DFT results

SrSeO4(001) surface in #63, 11.3 Å film by GGA-PBEsol => computed energy band gap 3.74 eV
Pb2CdSe2Te(10-10) surface in #164, 11.1 Å film by HSE => computed energy band gap 1.23 eV
Fe3Pt4Ni2(100) surface in #12, 7.8 Å film by r2SCAN+rVV10 (remark: doubtful: it includes the strain energy of another functional's geometry) => surface energy 2.49 J/m^2
SrRuZnP(100) surface in #129, 11.8 Å film by r²SCAN => surface energy 0.79 J/m^2
Sc4Pd2AuGa(10-10) surface in #166, 6.7 Å film by r²SCAN => N(E) within ~0.2 eV of EF 0.613 states/eV per atom
Y2MnSe4 in #141 by HSEsol => computed maximum gap around the Fermi energy 1.518 eV, computed ε(lowest unoccupied) − ε(highest occupied) 1.518 eV, largest single-site spin moment (m_max) 4.560 μ_B
chalcopyrite MgSiP2 in I-42d, Y substituting for Mg, 1 in 10 by mTASK (remark: doubtful) => total spin moment per cell 0.333 μ_B, largest single-site spin moment (m_max) 0.042 μ_B
Li4SSe in P4/mmm, P substituting for S, 1 in 4 by SevenNet-0 (machine-learned potential) => substitution energy 2.33 eV
GaBiV2O8 in #2 by r²SCAN => formation energy per atom -2.19 eV/atom
Ga3AlBAs5(010) surface in #8, 5.8 Å film by r²SCAN => E_vac − E_CBM 4.96 eV
CuInSn, (101)-oriented slab, about 11 Å thick ({111} on the underlying cubic axes), with Bi for the outermost In by GGA-PBEsol => electron work function 4.12 eV
double perovskite La2ZnIrO6(010) surface, 11.5 Å film by r²SCAN (remark: doubtful: two programs disagree under PBEsol) => largest single-site spin moment (m_max) 0.517 μ_B
CoCrO4 in #15, vanadium incorporated on the Cr sublattice, 1 in 6 by r2SCAN+rVV10 => total spin moment per cell 19 μ_B
Ti2Nb5Mo in I4/mmm, W substituting for Nb (14-fold site), 1 in 20 by r²SCAN => N(E) within ~0.4 eV of EF 1.355 states/eV per atom
HgRhF6 in #148, Sb incorporated on the Hg sublattice (Sb(Hg)), 1 in 4 by GGA-PBEsol => N(E) within ~0.4 eV of EF 0.587 states/eV per atom, spin polarisation of the electronic states near the Fermi level -45.09 %, total spin moment per cell 2.997 μ_B, largest single-site spin moment (m_max) 0.548 μ_B
Ge11Si in #1, neutral Ge self-interstitial (Ge(i)), 36-atom cell, Ge-rich by GAM (remark: doubtful: it includes the strain energy of another functional's geometry) => formation enthalpy 4.10 eV
Rh6CoNiAl8 in #139 by GGA-PBEsol (remark: doubtful) => n(589 nm) 2.821
Ta6Ir5Ru3Al2 in I4mm by GGA-PBEsol (remark: doubtful: the cell and its end members may not have kept one structure) => ΔH_mix relative to Ta3Ru4Al (P4/mmm) and Ta3Ir4Al (P4/mmm) 34.96 meV atom⁻¹
HgPb3Te4 in #221 by r²SCAN => mass density 8.293 g/cm3, ⟨dNN⟩ 3.219 Å, cell length a 6.438 Å, average bond length from Pb to its 6 closest atoms 3.219 Å, average bond length from Hg to its 6 closest atoms 3.219 Å
CdZnTe2(110) surface in #26, 7.7 Å film by PBEsol+D3(BJ) (remark: doubtful: it includes the strain energy of another functional's geometry) => surface energy 0.45 J/m^2
SrCuBi in P-6m2, (11-20) surface, 18.2 Å film by r2SCAN+rVV10+SOC => N(E) within ~0.2 eV of EF 0.187 states/eV per atom
Rh7Pt2(0001) surface in #162, 6.6 Å film by mBEEF => electron work function 5.11 eV
GeSiS3 in #14, free-standing 2D crystal, 2 layers by r2SCAN+rVV10 => computed Eg^dir 2.516 eV
TiV5(110) surface in #12, 3.6 Å film by r²SCAN => N(E) within ~0.2 eV of EF 1.744 states/eV per atom